Calculated properties

RhAl(110)/SiO2(0001) coincidence interface (α-quartz, O-terminated), Co on Rh site, areal solute density 1/1.25 nm⁻², commensurate 10:6 surface cells, θ = 0°, ε(SiO2) = 0.9%, -1.1%
functional: r2SCAN
remark: not checked against measurements; an idealized interface, with no sites tried inside the SiO2; the partner has distorted
segregation energy from a substitutional site in bulk RhAl (negative if bound) (most stable site): -1.75 eV